With rev-vdW-DF2, we obtain for the reaction Pt(CH2)(CH3)(cod)* → Pt(CH3)(cod)* + CH2* on Si-terminated PtSi(011) (axes b < a < c) (cod: 1,5-cyclooctadiene) a Pt–C distance in the transition state, breaking bond of 3.59 angstrom, a ν‡ (magnitude of the imaginary frequency, fixed slab) of 90 cm-1, a net QTAIM charge on the adsorbate in the transition state of -1.60 e and a zero-point energy contribution to the forward activation barrier of -0.06 eV.